HSE06 gives the (100) surface plane of tetragonal In4GaP4As [#119] (8.2 Å film) (remark: doubtful: it includes the strain energy of another functional's geometry) a γ_surf of 0.65 J m⁻². HSE06 predicts that the (100) surface plane of tetragonal CdSn4Te5 [#79] (9.8 Å film) (remark: doubtful: it includes the strain energy of another functional's geometry) has a γ_surf of 0.20 J m⁻². HSE06 predicts that the (100) surface plane of tetragonal ZrRhAu [#107] (8.5 Å film) (remark: doubtful: it includes the strain energy of another functional's geometry) has a γ_surf of 2.01 J m⁻². SevenNet-0 (machine-learned potential) gives the (010) surface plane of monoclinic ZrTiNbN3 [#15] (14.0 Å film) a γ_surf of 2.06 J m⁻².